Calculated properties

## Ba2AgIn4Al3 (P-4m2)
r2SCAN results
calculated band gap Eg: 0.00 eV

## Al3B3N3SbP2 (P31m)
HSE06 results
calculated band gap Eg: 1.33 eV

## Y2W (I4/mmm), P = 4 GPa
HSE06 results
calculated band gap Eg: 0.00 eV

## orthorhombic MnCoSi (Pnma), +3% equibiaxial strain in (001)
MS1 results
calculated band gap Eg: 0.00 eV

## TiRh4Zn2Ge (P4/mmm)
MGGAC results
calculated band gap Eg: 0.00 eV

## In4Al2Sb3As3 (P-4m2)
PBEsol results
calculated band gap Eg: 0.00 eV

## Sc4SnAsTe2 (P2/m)
r2SCAN+D3(BJ)-ATM+SOC results
calculated band gap Eg: 0.00 eV

## Fe5Co2Ni (Cmm2), uniaxial [100] strain of +2%
PBEsol+DMFT results
calculated band gap Eg: 0.00 eV